First-principles data

HSE06 hybrid DFT run on Au5Sn in R32, Pt substituting for Sn, 25% Pt (remark: doubtful) finished: DOS near EF (about ±0.4 eV) = 0.309 states/eV per atom
r2SCAN meta-GGA run on Pt₆SbZn in P4/mmm finished: a = 3.965 Å, cell length c = 7.959 Å
DFT (PBEsol) run on MgZn3O4 in C2/m finished: formation energy per atom = -1.77 eV/atom
DFT (PBEsol) run on CoLa₂Si₂ in C2/m finished: atomic volume = 21.4 Å^3/atom
r2SCAN+D3(BJ)-ATM run on Ga₂O₄Sn in Ama2, neutral V_Sn defect, 42-atom host supercell, chemical potentials taken from the elemental phases finished: formation energy E_f = 3.89 eV
r2SCAN+rVV10 run on AlCrSe₃ in Cmc2₁ finished: a = 3.774 Å, b-axis length = 19.37 Å, cell length c = 6.138 Å, D_calc = 4.677 g/cm³, mean distance to the closest neighbouring atom = 2.403 Å, mean bond length at the Al site for 4-fold coordination = 2.383 Å
DFT (PBEsol) run on A15 V3Ge in Pm-3n, Pd substituting for Ge, 1 in 8 finished: DOS near EF (about ±0.4 eV) = 1.176 states/eV per atom
HSE06 hybrid DFT run on AlMgNi₂ in P4/mmm, (110) slab, 4.1 Å thick film finished: computed band gap = 0.00 eV